Computed values

crystal & symmetry & system & functional & remark & result & experiment \\
\hline
rhombohedral ordered Mg0.6Zn0.4O & #166 & Va_O^0 center (next to 6 Mg), vs. pure elements, 40 atoms/cell & PBEsol & - & defect formation enthalpy ΔHf 6.72 eV & - \\
NiPb3P4 & I-42m & (100) surface, 5.9 Å film & PBE & - & E_vac − EF 4.20 eV & - \\
fcc palladium(110) & - & 11.1 Å thick film & PET-MAD-S 1.6 (machine-learned potential) & - & surface energy γ 1.84 J m-2 & Pd (fcc, Fm-3m): mean surface energy = 2.1 J/m² \\
orthorhombic CdHgZnTe3(100) & #44 & 4.5 Å thick film & PBEsol & - & electron affinity (EA) 3.52 eV & - \\
trigonal ordered W0.75Mo0.25S0.5Se1.5 & #156 & O_i^0 center, 36-site supercell & PBE+D3(BJ) & - & calculated widest band gap in the vicinity of the Fermi level 0.609 eV; calculated E_LUMO − E_HOMO 0.609 eV & - \\
hexagonal ZrMoS4 & #187 & Cl_S center (next to 3 Zr), site fraction 1/16 & PET-MAD-S 1.6 (machine-learned potential) & doubtful: it includes the strain energy of another functional's geometry & energy of substitution -1.24 eV & - \\
WMoS3Se & Cm & - & HSE06@PBE & - & calculated Eg^dir 2.167 eV & - \\
rhombohedral Al2NP(11-20) & #160 & 3.5 Å thick film & HSE06 & - & calculated bandgap 3.55 eV & - \\